First-principles data

| Compound | System | Method | Remark | Distance of closest approach (at 1 eV) [Å] | Distance of closest approach (at 3 eV) [Å] | Distance of closest approach (at 10 eV) [Å] | Distance of closest approach (at 30 eV) [Å] | Distance of closest approach (at 100 eV) [Å] | Distance of closest approach (at 300 eV) [Å] |
|---|---|---|---|---|---|---|---|---|---|
| isolated neutral O–Cs diatomic system | collision: head-on, energy: CM frame, electronic state: lowest found | scalar-relativistic CCSD(T) | not checked against measurements | 1.596 | 1.509 | 1.349 | 1.163 | 0.935 | 0.704 |